ωB97M-V//r2SCAN+rVV10 predicts that the reaction Ca* + 2 F* + 2 NH3(g) → Ca vacancy + CaF2(NH3)2(g) at a top Ca atom (originally bonded to 7 F) on CaF2(111) (1.52 nm² cell) (remark: not checked against measurements) has an energy change of the overall reaction per etched atom of 4.81 eV.